We ran PBEsol on Sb substituting for Se in a sheet of platinum(IV) selenide (7.14% Sb doping) and found that its electronic DOS in a window of about ±0.4 eV centered on the Fermi energy is 0.257 states/eV per atom.
We ran PBEsol on a PtNiSi2(100) slab (space group Pmn21) (6.9 Å thick film) and found that its electronic DOS in a window of about ±0.4 eV centered on the Fermi energy is 0.421 states/eV per atom.
When Mn substituting for Ni in CoNiB2 (space group C2/m) (1/6 substitution) is calculated with PBE (remark: doubtful: the average over energy may be far from the value at the Fermi level itself, and can even change the other way), the electronic DOS in a window of about ±0.4 eV centered on the Fermi energy is 0.446 states/eV per atom.
We ran PBEsol on Fe substituting for Ni in NiZnSb (space group F-43m) (1/8 substitution) and found that its electronic DOS in a window of about ±0.4 eV centered on the Fermi energy is 0.447 states/eV per atom, its electron spin polarization in an energy window around E_F is -14.37 %, its M_tot per cell is 1.692 Bohr magnetons and its largest single-site spin moment (m_max) is 1.549 Bohr magnetons.
When a neutral missing As atom (site 1 of 2) in TiP-type zirconium monoarsenide (simulation box of 32 atoms) is calculated with r²SCAN, the electronic DOS in a window of about ±0.4 eV centered on the Fermi energy is 0.452 states/eV per atom.
We ran PBE on a 2D slab of W4Te3S5 and found that its electronic DOS in a window of about ±0.4 eV centered on the Fermi energy is 0.235 states/eV per atom and its mixing energy relative to isostructural WTe2 and WS2 sheets is -30.84 meV per atom.
We ran AM05 on CoRh2CuAl8 (space group Cmmm) and found that its electronic DOS in a window of about ±0.4 eV centered on the Fermi energy is 0.413 states/eV per atom.
When a neutral missing Y atom in Be2YNbSi2 (space group P-3m1) (simulation box of 24 atoms) is calculated with RPBE, the electronic DOS in a window of about ±0.4 eV centered on the Fermi energy is 0.327 states/eV per atom.
When InGaSe2 (space group P4/mmm) is calculated with LDA, the electronic DOS in a window of about ±0.4 eV centered on the Fermi energy is 0.413 states/eV per atom.
We ran r²SCAN+rVV10 on a neutral Pt vacancy in Pt2Si3 (space group P63/mmc) (30-atom cell) and found that its electronic DOS in a window of about ±0.4 eV centered on the Fermi energy is 0.231 states/eV per atom.
When TiMoC (space group P3m1) is calculated with PBE, the electronic DOS in a window of about ±0.4 eV centered on the Fermi energy is 0.602 states/eV per atom.
When Au2CdInSn (space group P-6m2) is calculated with PBEsol, the electronic DOS in a window of about ±0.4 eV centered on the Fermi energy is 0.355 states/eV per atom.